tetragonal La$_{2}$Pd$_{4}$InGe$_{3}$ (P$\bar{4}$m2), point defect $\mathrm{O_{i}}^{×}$, calculated in a cell of 30 atoms | DFT-r2SCAN | largest displacement magnitude among host-lattice atoms: 0.187 Å
rhombohedral GST124 (R3m), point defect $\mathrm{Cu_{Ge}}$, 1/4 substitution | r2SCAN+rVV10 | ΔE$_{sub}$: 0.43 eV
tetragonal Ti$_{4}$Nb$_{3}$ (I4/mmm) | HSEsol | calculated band-gap energy: 0.00 eV
triclinic In$_{2}$SiO$_{5}$ (P$\bar{1}$), point defect $\mathrm{Pb_{In}}$ (site 4 of 4), 1/8 substitution | DFT (LDA) (remark: doubtful: it includes the strain energy of another functional's geometry) | ΔE$_{sub}$: 2.62 eV
trigonal Mo$_{4}$S$_{3}$SeTe$_{4}$ (P3m1), point defect $\mathrm{Br_{Te}}$ (site 1 of 4), 1/12 substitution | PBEsol+DMFT | maximum long-time d-shell magnetic moment in the paramagnetic phase: 0.125 Bohr magnetons | instantaneous d-shell moment (maximum over sites): 1.787 Bohr magnetons
monoclinic Ca$_{2}$Al$_{3}$Si$_{4}$ (P2$_{1}$), point defect $\mathrm{Si_{i}}^{×}$, calculated in a cell of 36 atoms | DFT-HSE06 | mean density of states in a window of roughly ±0.4 eV centred on E$_{F}$: 0.317 states/eV per atom
Cu2 In1 Mn1 Se4 (I-42m) | DFT-PBEsol | cell length a: 5.659 Å | lattice parameter c: 11.23 Å
monoclinic Mg$_{3}$SSe$_{2}$ (Cc) | N12-SX | conduction-band effective mass: 0.24 m0
tetragonal Nb$_{5}$Cr$_{4}$Al (P4/mmm), (101)-oriented surface, t$_{film}$ = 12.2 Å | HISS | calculated band-gap energy: 0.00 eV
monoclinic SrPbHf$_{2}$O$_{6}$ (Cm) | SevenNet-l3i5 (machine-learned potential) | isotropic aggregate V$_{S}$: 2.454 km s⁻¹ | Debye temperature (elastic): 326.9 K
In7Te10 (R32), Ni substituting for In (site 1 of 3), 1 in 14 | DFT-r2SCAN (remark: doubtful: the moment doesn't fit the electron count, so bands are partly filled on this k-mesh) | net magnetic moment of the simulation cell (spin only): 1.5 Bohr magnetons | maximum spin magnetic moment on a single atom: 0.883 Bohr magnetons
tetragonal RhPdBi$_{4}$ (P4/mmm), point defect $\mathrm{Cd_{Bi}}$, 1/16 substitution | DFT-PBEsol | mean density of states in a window of roughly ±0.4 eV centred on E$_{F}$: 0.501 states/eV per atom
hexagonal W$_{3}$Cr$_{2}$N$_{5}$ (P$\bar{6}$m2) | rMS-RPBEl | mean density of states in a window of roughly ±0.4 eV centred on E$_{F}$: 0.707 states/eV per atom
tetragonal Hf$_{5}$AlPb$_{2}$ (I4/mcm), (101)-oriented surface, t$_{film}$ = 7.4 Å | DFT-HSE06 | mean density of states in a window of roughly ±0.2 eV centred on E$_{F}$: 0.465 states/eV per atom
cubic YCr$_{4}$Cu$_{3}$O$_{12}$ (Im$\bar{3}$), point defect $\mathrm{Mn_{Cr}}$, 1/8 substitution | DFT-r2SCAN (remark: doubtful) | cell length a: 7.260 Å | average nearest-neighbor distance at the 6-coordinate dopant site: 1.906 Å | ΔV$_{atom}$/V$_{atom}$: 0.645 %
stannite Cu$_{2}$HgGeS$_{4}$ (I$\bar{4}$2m), point defect $\mathrm{Ta_{Ge}}$, 1/4 substitution | optB88-vdW+U (remark: doubtful) | net magnetic moment of the simulation cell (spin only): 0.332 Bohr magnetons | maximum spin magnetic moment on a single atom: 0.131 Bohr magnetons
monoclinic Zr$_{4}$Fe$_{2}$Pt$_{2}$SbAs$_{3}$ (C2) | DFT-PBEsol | volume per atom: 18.2 A^3/atom
orthorhombic Ag$_{5}$AuSn$_{2}$ (Amm2) | DFT-r2SCAN | ΔH$_{f}$: 0.06 eV atom⁻¹
Ti2Pt2Pd (P4/mbm) | EAM (force field) | polycrystalline shear modulus in the Voigt-Reuss-Hill approximation: 22.06 GPa | VRH-averaged elastic modulus E: 62.80 GPa | stiffness matrix element C11: 151.1 GPa | stiffness matrix element C12: 138.1 GPa | stiffness matrix element C13: 123.5 GPa | stiffness matrix element C33: 154.7 GPa
rhombohedral Ti$_{7}$Cr$_{6}$ (R$\bar{3}$m), (10$\bar{1}$1)-oriented surface, t$_{film}$ = 8.2 Å | DFT (LDA) (remark: doubtful: it includes the strain energy of another functional's geometry) | γ$_{surf}$: 2.79 J/m²
La2Hf3O9 (I23), In substituting for Hf, 1 in 6 | DFT-PBEsol | net magnetic moment of the simulation cell (spin only): 1 Bohr magnetons | maximum spin magnetic moment on a single atom: 0.202 Bohr magnetons
cubic MgScNi$_{4}$ (F$\bar{4}$3m), point defect $\mathrm{Mg_{Ni}}^{×}$, 24 atoms per supercell, pure elements as reference | DFT-HSE06 (remark: doubtful: it includes the strain energy of another functional's geometry) | formation energy E$_{f}$: 0.80 eV
Ta$_{2}$MoS$_{5}$Se, point defect $\mathrm{V_{Ta}}^{×}$ in a sheet, calculated in a cell of 36 atoms | GAM | mean density of states in a window of roughly ±0.4 eV centred on E$_{F}$: 0.532 states/eV per atom | spin polarization near E$_{F}$: -8.05 % | net magnetic moment of the simulation cell (spin only): 2.34 Bohr magnetons | maximum spin magnetic moment on a single atom: 0.323 Bohr magnetons
tetragonal InAl$_{2}$P$_{2}$Sb (I$\bar{4}$m2), (100)-oriented surface, t$_{film}$ = 8.2 Å | DFT-r2SCAN | ionization potential: 5.13 eV